Computed values

crystal & space group & theory & volume [Å^3/atom] \\
\hline
trigonal SrMg2H6 (strontium magnesium hydride) & P-31m, No. 162 & PBEsol & 12.8 \\